{"formula": "4H-silicon carbide", "sg": "P63mc, hexagonal", "case": "complex of a substitutional vanadium impurity at the silicon site and a substitutional phosphorus impurity at the silicon site, 4H polytype, charge +1, spin 1/2, on the quasi-cubic site of Si and the quasi-cubic site of Si, about C1 symmetry, nucleus: Si with 4 C at 1.87 to 1.89 Å, 3.15 Å from the atom with the most spin", "xc": "DD-PBE0 on HSE06 geometries", "remark": "the isotropic part lacks core polarization", "²⁹Si isotropic hyperfine coupling constant [MHz]": -30.2, "anisotropic ²⁹Si hyperfine constant b (A∥ = a + 2b) [MHz]": -1.93}
{"formula": "Si (silicon)", "case": "complex of vanadium in an interstitial position and a substitutional gold dopant, charge 0, spin 1, about C3v symmetry, nucleus: Si with 4 Si at 2.36 to 2.42 Å and 1 V at 2.74 Å, 2.74 Å from the atom with the most spin, mean of 3 alike", "xc": "DFT-HSE06", "remark": "the isotropic part lacks core polarization", "²⁹Si isotropic hyperfine coupling constant [MHz]": 4.12, "anisotropic ²⁹Si hyperfine constant b (A∥ = a + 2b) [MHz]": -4.25}